## two-atom system of uncharged P and Sn in free space, lowest electronic state found
scalar-relativistic r2SCAN results
HOMO energy at 1.2 Å: -4.21 eV
HOMO energy at 1.3 Å: -4.53 eV
HOMO energy at 1.4 Å: -4.91 eV
HOMO energy at 1.5 Å: -5.30 eV
HOMO energy at 1.6 Å: -5.67 eV
HOMO energy at 1.8 Å: -6.24 eV

## an isolated pair of neutral B and La atoms, lowest electronic state found
scalar-relativistic r2SCAN results
HOMO energy at 1 Å: -4.04 eV
HOMO energy at 1.1 Å: -4.07 eV
HOMO energy at 1.2 Å: -4.04 eV
HOMO energy at 1.3 Å: -4.04 eV
HOMO energy at 1.4 Å: -4.11 eV
HOMO energy at 1.5 Å: -4.26 eV

## an isolated pair of neutral Y and Os atoms, lowest electronic state found
scalar-relativistic r2SCAN results
HOMO energy at 0.35 Å: -4.65 eV
HOMO energy at 0.4 Å: -3.42 eV
HOMO energy at 0.45 Å: -1.46 eV
HOMO energy at 0.5 Å: -1.97 eV
HOMO energy at 0.6 Å: -2.27 eV
HOMO energy at 0.7 Å: -2.15 eV

## two-atom system of uncharged F and Te in free space, lowest electronic state found
scalar-relativistic r2SCAN results
HOMO energy at 1.1 Å: -4.18 eV
HOMO energy at 1.2 Å: -4.24 eV
HOMO energy at 1.3 Å: -4.38 eV
HOMO energy at 1.4 Å: -4.57 eV
HOMO energy at 1.5 Å: -4.77 eV
HOMO energy at 1.6 Å: -4.99 eV